Simulation summary

Q: What does PBEsol + defect scattering theory give for a chlorine substitutional on aluminum in Os₂Al₃ (I4/mmm) (Wyckoff position 2a of Al) (remark: not checked against measurements)?
A: The residual resistivity in the dilute limit (averaged over directions) is 40.0 μΩ cm per at.%.

Task: estimate the rev-vdW-DF2 result for an adlayer of C2H5 on Al/Rh-terminated RhAl(110) (1.01 nm² cell).
Answer: work function (4.9 per nm²) 4.35 eV, mean Bader charge per adsorbate (4.9 per nm²) -0.21 e, work function (5.9 per nm²) 4.23 eV, mean Bader charge per adsorbate (5.9 per nm²) -0.24 e, work function (6.9 per nm²) 4.33 eV and mean Bader charge per adsorbate (6.9 per nm²) -0.40 e

Task: estimate the RPBE-D3//r2SCAN+rVV10 result for NF₃ adsorbed on Si(100)-(2×1) with one OH and one H per dimer, all OH on the same side of the row (molecular adsorption, coverage 0.85 nm⁻²) (remark: not checked against measurements; at best metastable, as a reacted form is lower in r2SCAN+rVV10).
Answer: adsorption energy (negative if bound) -0.07 eV

Q: What does HSE06 on r2SCAN geometries give for a Ga atom (neighbours O at 1.82, 1.84 and 1.90 Å; H at 1.56 Å; nearest metal Zn at 3.09 Å; 1.56 Å from the defect) at interstitial H (charge -1; as H on metal; nearest metals Ga at 1.6 Å, Zn at 3.1 Å, Zn at 3.2 Å, Ga at 3.2 Å and Zn at 3.3 Å) in amorphous InGaZnO4 of low density (5.24 g/cm³) (remark: such values missed their lab check; a learned potential made the glass; usually not the lowest form at this charge; the sign means little, as η is near 1)?
A: The quadrupole coupling C_Q of ⁷¹Ga is -24.3 MHz and the field-gradient asymmetry η is 1.

Task: estimate the DLPNO-CCSD(T)/CBS//B3LYP-D4 plus ωB97M-V/SMD solvation result for the aqueous cleavage of the Si-Ge bond of SiH3-GeH3 (a cluster model of SiGe) by HF2⁻ (3 further explicit waters, etchant at 1 mol/L, associative path) (remark: this method missed its lab check; ωB97M-V's barriers for Ge and SiGe are far above those from measured etch rates).
Answer: Gibbs energy barrier at 25 °C (largest rise from the reactants or any minimum reached first) 86.4 kJ/mol and log10 of the Eyring rate per bond in s⁻¹ (25 °C, 1 mol/L of etchant) -2.3

Q: What does CCSD(T)//PBE0-D3(BJ) give for the gas-phase reaction MgCl(OSiMe3) → MgCl + OSiMe3 (remark: not checked against measurements)?
A: The bond dissociation enthalpy at 298 K is 489.6 kJ/mol.

Task: estimate the r2SCAN with semicore states result for an O atom (bonded to 2 In and 1 Ga at 1.82 to 2.30 Å) in amorphous indium gallium zinc oxide with an atomic ratio of In:Ga:Zn = 4:1:1 (sample 3, generated by quenching, no defect introduced) (remark: such values missed their lab check; a learned potential made the glass).
Answer: quadrupole coupling C_Q of ¹⁷O 4.57 MHz

Q: What does r2SCAN meta-GGA give for an O atom (bonded to 1 In and 3 Zn; 3.19 Å from the defect) at interstitial H (charge -1; as H on metal; nearest metals Zn at 1.6 Å, Zn at 1.7 Å, Zn at 2.7 Å, Zn at 2.8 Å and In at 2.8 Å) in amorphous In-Zn mixed oxide with a molar In-to-Zn ratio of 1:5 (remark: not checked against measurements; a learned potential made the glass; usually not the lowest form at this charge; without the cell's charged background, about 0.2 eV higher per unit of positive charge; with the core hole its sign may differ)?
A: The initial-state O 1s binding-energy shift (relative to its element's mean in the defect-free film) is 0.15 eV and the initial-state O 1s binding-energy shift (relative to the same atom without the defect) is -0.05 eV.

Task: estimate the r2SCAN+rVV10 result for the reaction N-H* + Ru(dmpd)2 → N-Ru(dmpd)* + Hdmpd (Ru(dmpd)2 = bis(2,4-dimethylpentadienyl)ruthenium) at a full inhibitor layer of acetic acid (bound by AcOH + NH2* → C2H3O2* + NH3; 4.3 per nm²) on non-crystalline Si₃N₄ with 4.3 surface NH₂ and 4.3 surface NH per square nanometer (1.16 nm² periodic slab model) (remark: not checked against measurements; a spectator ligand has slipped on or left its metal; its edge-sharing tetrahedra may be unusually reactive; one patch of a glass that a learned potential made; the slab has a lower form).
Answer: reaction energy (from the separated reactants to the adsorbed products) 2.16 eV

Task: estimate the HSE06 hybrid DFT result for V_O with 2 added H near the a-Al₂O₃/a-InGa₃Zn₂O₈ interface (1.2 Å into the a-Al₂O₃ from interface 1) (remark: one site in one model).
Answer: net spin moment (charge state +1) 1 μB and largest Hirshfeld spin of one atom, on Zn (charge state +1) 0.39 μB

Task: estimate the ωB97M-V//ωB97X-D3(BJ) result for gaseous MoI5 (name: molybdenum pentaiodide).
Answer: change in the anion's energy on relaxing from the neutral's geometry -0.79 eV

Task: estimate the one-shot HSE06 on r2SCAN+rVV10 orbitals and geometries result for a free-standing brookite TiO₂(100) slab with 6 cation layers (orientation given for a 9.2 × 5.4 × 5.1 Å bulk cell, each surface carrying 1 adsorbed HCl per 28 Å²) (remark: not checked against measurements; sensitive to the arrangement of H).
Answer: change in ionisation energy from the bare film (from the bulk band edge, mean of both faces) 0.47 eV

Q: What does scalar-relativistic Hartree-Fock give for an isolated neutral Al–Ag atom pair (pair energy minus the sum of the isolated-atom energies, lowest state found) (remark: not checked against measurements)?
A: The interaction energy (1.8 Å apart) is 3.275 eV, the interaction energy (2 Å apart) is 1.239 eV and the interaction energy (2.2 Å apart) is 0.180 eV.

Task: estimate the LAK on r2SCAN geometries result for an O atom (bonded to 3 In and 1 Ga; 2.90 Å from the defect) at interstitial H (charge +1; as a hydroxyl; nearest metals Zn at 2.3 Å, In at 2.6 Å, In at 2.7 Å, In at 2.9 Å and In at 2.9 Å) in amorphous In-Ga-Zn oxide (In:Ga:Zn = 2:1:1) (remark: such values missed their lab check; a learned potential made the glass).
Answer: quadrupole coupling C_Q of ¹⁷O -1.89 MHz

Task: estimate the transition-state theory on r2SCAN+rVV10 result for the reaction Si-O + HCl → Si-Cl + H-O of one molecule with one Si-O bond in amorphous organosilica (SiCOH) with a quarter of its siloxane linkages replaced by Si-CH₂-Si (represented by Si₃₂C₁₆O₄₈H₃₂) (single site chosen for a low-energy transition state: bond length 1.63 Å, Si under attack with 2 O and 2 C neighbors, departing O with 2 Si neighbors and a bond angle of 134°) (remark: not checked against measurements; the glass is a bond-switching model; may be several orders of magnitude too high; the attacked bond doesn't fully break; no tunnelling or back reaction).
Answer: log10 of the rate constant in s⁻¹ (once the molecule is beside the bond, 25 °C) -11.3 and log10 of the rate per bond in s⁻¹ (in equilibrium with the gas at 1 bar, 25 °C) -11.5

Q: What does HSE06 hybrid DFT give for interstitial F in BN (F-43m) (in the lowest form on its migration path) (remark: depends on the cell's size; not checked against measurements)?
A: The isotropic principal value of the elastic dipole (positive if it expands the crystal) (charge -1, Fermi level at the valence band top) is 29.3 eV.

Q: What does ωB97M-V//ωB97X-D3(BJ) give for the gas-phase dissociation ZnMe2(NH3) → ZnMe2 + NH3 (remark: not checked against measurements)?
A: The bond dissociation energy at 0 K is 0.26 eV.

Task: estimate the HSE06-D3//r2SCAN+rVV10 result for HCOOH on partially silylated alpha-cristobalite SiO₂(101) with 2.4 OSiMe3 and 2.4 OH per nm² (coverage 0.61 per nm², reacted: C2H5O2 (with CH3 from the surface, on Si)) (remark: not checked against measurements; one of several forms of this termination; other products may be lower).
Answer: reactive adsorption energy from the gas (negative if exothermic) -1.51 eV

Task: estimate the r2SCAN meta-GGA result for an In atom (neighbours O at 2.14, 2.16, 2.17, 2.18, 2.22 and 2.28 Å; nearest metal Zn at 3.12 Å; 5.46 Å from the defect) at an O vacancy holding one H (charge 0; as H on metal; the missing O was bonded to 1 In and 3 Zn; nearest metals Zn at 2.0 Å, Zn at 2.2 Å, Zn at 2.3 Å, In at 2.4 Å and Zn at 2.7 Å) in amorphous In-Zn mixed oxide with a molar In-to-Zn ratio of 1:2 (remark: a learned potential made the glass; it may ionize in a larger cell; this form is never the stable one in HSE06).
Answer: net s spin on the atom (in its PAW sphere) 0.001 electrons, net p spin on the atom (in its PAW sphere) 0.000 electrons and net d spin on the atom (in its PAW sphere) 0.000 electrons

Q: What does HSE06 (relaxed in HSE06) give for chlorine substituting for oxygen in amorphous indium zinc oxide with In:Zn = 1:3 (site: O, original neighbors: In 2.08 Å, In 2.11 Å, Zn 2.15 Å, In 2.35 Å) (remark: a learned potential made the glass; not checked against measurements; one site in one model)?
A: The reaction energy of filling the O vacancy (negative if favourable) (from ½Cl2, charge 0 when empty and +1 when filled, Fermi level at the conduction band minimum) is -1.11 eV and the reaction energy of filling the O vacancy (negative if favourable) (from ½Cl2, charge +2 when empty and +1 when filled, Fermi level at the conduction band minimum) is -0.62 eV.

Q: What does rev-vdW-DF2 give for Si in place of one Ru atom in the top plane of the Al/Ru-terminated RuAl(110) surface?
A: The height of Si above the clean surface's top atoms is -0.12 Å, the displacement of Si from the lattice site is 0.11 Å, the distance from Si to the nearest Al is 2.63 Å, the distance from Si to the nearest Ru is 2.79 Å, the Bader charge of Si is -0.80 e and the largest displacement of a host atom is 0.21 Å.

Task: estimate the PBE0-D3(BJ) result for the gas-phase reaction TeMe(NH2) → TeMe + NH2 (remark: not checked against measurements; spin-orbit coupling is treated only roughly).
Answer: bond dissociation enthalpy at 298 K 213.9 kJ/mol and reaction entropy at 298 K and 1 bar 144 J/(mol K)

Task: estimate the RPBE on r2SCAN geometries result for shear displacement of 1/3[21̄1̄0] across the (011̄1) slip plane in zirconium diboride (ZrB₂) (P6/mmm) (glide plane in the 1.45 Å interlayer gap) (remark: not checked against measurements).
Answer: unstable stacking fault energy (also relaxed sideways) 2834 mJ/m²

Q: What does ωB97M-V/SMD//B3LYP-D4 give for the reaction in which H₂O₂ in water oxidizes the germanium–silicon bond of the SiGe model cluster GeH(SiH₃)(OH)-SiH₃ (extra explicit H2O: 3, etchant: 1 mol/L, reaction type: multistep oxidation) (remark: this method missed its lab check)?
A: The electronic energy of the reactant complex relative to the separated reactants is -35.0 kJ/mol, the electronic energy of the first transition state relative to the separated reactants (Si-O forms and 2 H transfers) is 31.9 kJ/mol, the electronic energy of the first intermediate relative to the separated reactants (with the bond whole) is -4.1 kJ/mol, the electronic energy of the second transition state relative to the separated reactants (Ge-Si breaks) is 29.1 kJ/mol, the electronic energy of the second intermediate relative to the separated reactants (with the bond broken and nothing in its place) is -6.3 kJ/mol and the electronic energy of the third transition state relative to the separated reactants (Ge-O forms and O-O breaks) is 34.1 kJ/mol.

Task: estimate the r2SCAN+rVV10 result for hexafluoroacetylacetone (enol) adsorbed on bare Ir(111) (molecular adsorption, coverage 0.98 nm⁻²) (remark: this method missed its lab check).
Answer: adsorption energy (negative if bound) -2.06 eV

Task: estimate the rev-vdW-DF2 with HSE06 band edges result for an antimony substitutional on silicon in zinc blende GeSi (each chemical potential set to the energy per atom of the pure element) (remark: not checked against measurements).
Answer: formation energy with Fermi level in mid gap 0.87 eV and most stable charge with Fermi level in mid gap 1 e

Task: estimate the r2SCAN meta-GGA result for chlorine at the coincidence-lattice interface between Ir(111) and the N-terminated (0001̄) face of wurtzite-structure AlN (solute in place of Ir, 1.7 Å away from the interface plane, areal density one solute per 0.77 nm², 4:3 cell matching, rotation angle 30°, AlN in-plane strains of 1% and 1%) (remark: not checked against measurements; an idealized interface, with no sites tried inside the AlN; the solute relaxes over 1 Å off that site).
Answer: segregation energy from a substitutional site in bulk Ir (negative if bound) -2.07 eV

Q: What does r2SCAN+rVV10 give for initially bare Mo(100), after adsorbing 15.2 Cl per nm² (0.79 nm² cell) (remark: a rebuilt layer, which a real surface needn't reach; from a provisional projection; r2SCAN+rVV10's magnetism here may be an artefact)?
A: The mean ICOHP of the intact back bonds to Mo before the modification (surface Mo bonded to 3 Cl of the added atoms) is -2.21 eV and the mean ICOHP of the intact back bonds to Mo after the modification (surface Mo bonded to 3 Cl of the added atoms) is -1.83 eV.

Task: estimate the r2SCAN + Boltzmann transport with a constant relaxation time result for LiRuIn2 (Fm-3m) (r2SCAN structure) (remark: this method missed its lab check on Hall coefficients for a constant mean free path; the mean Hall coefficient's sign depends on the scattering that is assumed).
Answer: ordinary weak-field Hall coefficient at 295 K (negative if electron-like) 0.714 ×10⁻¹⁰ m³/C

Task: estimate the B2GP-PLYP-D3(BJ)//ωB97X-D3(BJ) result for the gas-phase dissociation SnHMe → SnMe + H (remark: not checked against measurements).
Answer: bond dissociation energy at 0 K 2.50 eV

Q: What does transition-state theory with Eckart tunneling on PW6B95-D3(BJ)//ωB97X-D3(BJ) give for the bimolecular gas-phase O-transfer step from CuCl + N₂O to CuOCl + N₂ (remark: the same calculation in ωB97M-V missed its lab check on rates; spin-contaminated; needs a change of spin, so may be far slower)?
A: The log10 of the rate constant in cm³ molecule⁻¹ s⁻¹ (100 °C, singlet path, high-pressure limit) is -25.9, the log10 of the rate constant in cm³ molecule⁻¹ s⁻¹ (200 °C, singlet path, high-pressure limit) is -23.0, the log10 of the rate constant in cm³ molecule⁻¹ s⁻¹ (300 °C, singlet path, high-pressure limit) is -21.0 and the log10 of the rate constant in cm³ molecule⁻¹ s⁻¹ (400 °C, singlet path, high-pressure limit) is -19.6.

Q: What does ωB97M-V with measured sublimation enthalpies and rev-vdW-DF2's formation energy of the solid give for the reaction Ti(CH3)2Cp2(g) + 7/2 [AlI3]2(g) + 17/2 H2(g) → Al3Ti(s) + 2 AlCp(g) + 2 Al(CH3)I2(g) + 17 HI(g) (remark: this method missed its lab check)?
A: The reaction enthalpy at 298 K is 20.09 eV.